DFT results

With HSE06, we obtain for V_Si near the interface of SiO₂ on the 4H polytype of SiC, (11̄00) face (on the 4H-SiC side, 5.6 Å from interface 2, site with 4 C nearest neighbors) (remark: one site in one model; one charge is only metastable; this method missed its lab check) a -3/-4 trap level above the valence band edge of 4H-SiC of 3.35 eV, an E_C − E(-3/-4) for 4H-SiC of -0.22 eV, a -3/-4 trap level above the valence band edge of amorphous SiO₂ of 5.84 eV and an E_CBM(a-SiO₂) − ε(-3/-4) of 1.63 eV.

Calculations on a Si vacancy near the interface of Al2O3 on 4H-SiC(0001) (0.8 Å into the 4H-SiC from interface 1, the Si face, (0001), of 4H-SiC against Al2O3, at a site bonded to 3 C + 1 O) with HSE06 (remark: one site in one model; a metastable level; includes a wider rearrangement of the stack; a broken-symmetry spin state; this method missed its lab check) yield a -1/-2 trap level above the valence band edge of 4H-SiC of 1.81 eV, an E_C − E(-1/-2) for 4H-SiC of 1.33 eV, a -1/-2 trap level above the valence band edge of amorphous Al₂O₃ of 3.41 eV and an E_CBM(a-Al₂O₃) − ε(-1/-2) of 2.03 eV.